Mg2CdHgSe4 (magnesium cadmium mercury selenide) in I-42m, tetragonal / PBEsol / elastic stiffness c13: 43.26 GPa / elastic stiffness c33: 57.44 GPa / elastic stiffness c44: 21.25 GPa / Voigt-Reuss-Hill Poisson ratio ν_VRH: 0.364
Sn5Si4Ge in Cm, monoclinic / HSE06 (remark: doubtful) / theoretical electronic band gap: 0.21 eV